r2SCAN meta-GGA predicts that Ag4Cu (C2/m) has a length of lattice vector a of 9.614 Å, a b-axis lattice constant of 2.908 Å, a c of 11.66 Å, a mass density of 10.19 g cm⁻³, a mean NN distance of 2.712 Å and a conventional unit cell angle β of 98.57 degrees.
HSE06 hybrid DFT gives an antimony atom occupying a magnesium lattice site (Sb(Mg)) in akimotoite (MgSiO3) (1 in 14) a length of lattice vector a of 4.760 Å, a c of 13.74 Å, a mean distance between the dopant and its 6 nearest neighbours of 2.437 Å and a ΔV_atom/V_atom of 2.860 %.
r2SCAN meta-GGA predicts that Ca1 O8 V4 (P1, No. 1) has a length of lattice vector a of 3.039 Å, a b-axis lattice constant of 6.639 Å and a c of 7.221 Å.
r2SCAN meta-GGA gives Ba2 Sb4 Sn2 Sr1 (C2/m, No. 12) a length of lattice vector a of 16.84 Å, a b-axis lattice constant of 5.261 Å and a c of 7.722 Å.
DFT (PBEsol) predicts that Fe1 Mn2 Ni2 (C2/m, No. 12) has a length of lattice vector a of 4.251 Å, a b-axis lattice constant of 2.458 Å, a c of 10.21 Å, a mass density of 8.899 g cm⁻³, a mean NN distance of 2.422 Å and a Fe–neighbour distance averaged over the 12 closest atoms of 2.470 Å.
r2SCAN+D3(BJ) predicts that a tellurium atom occupying a selenium lattice site (Te(Se)) (site 2 of 4) in Hf4 S6 Se4 Zr1 (P3m1, No. 156) (1 in 12) has a length of lattice vector a of 3.691 Å, a c of 30.21 Å, a mean distance between the dopant and its 3 nearest neighbours of 2.888 Å and a ΔV_atom/V_atom of 0.925 %.
DFT (PBEsol) predicts that GdNi7O12 (Im-3) has a length of lattice vector a of 7.105 Å.
HSE06 hybrid DFT predicts that monoclinic wolframite-type CuWO4 (remark: not the ground state) has a length of lattice vector a of 4.731 Å, a b-axis lattice constant of 5.507 Å, a c of 5.086 Å, a mass density of 7.845 g cm⁻³, a mean NN distance of 1.851 Å and a conventional unit cell angle β of 95.86 degrees. Experimentally, CuWO4 (P-1) has a density of 7.5 g/cm³ (298 K).